DFT results

According to PBEsol, Pd₄Mo [I4/m, #87] ((001) in-plane biaxial strain of +1%) has a DOS near E_F (about ±0.2 eV) of 0.807 states/eV per atom, a strain-induced change in total energy of 2.230 meV atom⁻¹ and an average of the two in-plane principal stresses (tension taken as positive) of 2.510 GPa.
At the PBEsol level, AlCu₂Nb [P6₃/mmc, #194] shows a DOS near E_F (about ±0.2 eV) of 0.315 states/eV per atom.
At the PBEsol level, InCuCoSb [P2/m, #10] (-0.8% strain applied along the [010] axis) shows a DOS near E_F (about ±0.2 eV) of 0.532 states/eV per atom, a strain-induced change in total energy of 0.427 meV atom⁻¹ and an applied uniaxial stress (σ > 0 for tension) of -0.934 GPa.
At the SCAN+rVV10 level, ZnCu₂Zr₅ [I4/mmm, #139] shows a DOS near E_F (about ±0.2 eV) of 0.908 states/eV per atom.
At the BLYP level, Sc₂SbO₂ [I4/mmm, #139] shows a DOS near E_F (about ±0.2 eV) of 0.122 states/eV per atom.
According to BLYP, SiC [P-4m2] (-1% biaxial strain in the (001) plane) has a DOS near E_F (about ±0.2 eV) of 0.253 states/eV per atom.
At the HSE06 level, Pd3S [Cmcm] shows a DOS near E_F (about ±0.2 eV) of 0.187 states/eV per atom.
At the vdW-DF3-opt2 level, AuLaZn₂Te₄ [P2/m, #10] (under 4 GPa) (remark: doubtful: the cells may differ in a second way, such as a distortion that only some of them made, so their differences needn't come from the stated change) shows a DOS near E_F (about ±0.2 eV) of 0.169 states/eV per atom.
At the HSE03 level, CdMnSc₂C [P4/mmm, #123] (remark: not the ground state; doubtful) shows a DOS near E_F (about ±0.2 eV) of 0.435 states/eV per atom.
According to r2SCAN, Pd₃Rh [Pmmn, #59] (at the lattice parameters of RhNi₃) has a DOS near E_F (about ±0.2 eV) of 1.670 states/eV per atom, a shear modulus (VRH average) of 128.6 GPa, a Hill Young's modulus E_H of 361.7 GPa, a Poisson's ratio (Voigt–Reuss–Hill average) of 0.406, a polycrystalline longitudinal sound velocity of 7.303 km s⁻¹ and a shear sound speed (polycrystalline) of 2.905 km s⁻¹.
According to r2SCAN, HfSiGe2 [Amm2] has a DOS near E_F (about ±0.2 eV) of 0.447 states/eV per atom.
At the r²SCAN+rVV10 level, Ge3S4Te2 [P-3m1] shows a DOS near E_F (about ±0.2 eV) of 0.495 states/eV per atom.
At the BEEF-vdW level, Co4ZnGa3 [P4/mmm] shows a DOS near E_F (about ±0.2 eV) of 0.405 states/eV per atom.
According to PBEsol, CuPt₅ [Amm2, #38] has a DOS near E_F (about ±0.2 eV) of 1.561 states/eV per atom and a total energy with respect to the Cmmm structure of 81.16 meV atom⁻¹.
At the LDA level, TiSi [Pm3̄m, #221] shows a DOS near E_F (about ±0.2 eV) of 1.530 states/eV per atom and a mean magnitude of the group velocity on the Fermi surface of 2.609 10⁵ m/s.
According to PBEsol, TiAgCoCu [Pmmm] has a DOS near E_F (about ±0.2 eV) of 0.969 states/eV per atom and a mean magnitude of the group velocity on the Fermi surface of 2.457 10⁵ m/s.